DFT results

CaZnGe2O6 [C2/c], at 600 K
functional: r2SCAN meta-GGA
cutoff frequency for 50% of the phonon heat transport in 100 nm grains: 65 cm^-1
cutoff frequency for 90% of the phonon heat transport in 100 nm grains: 204 cm^-1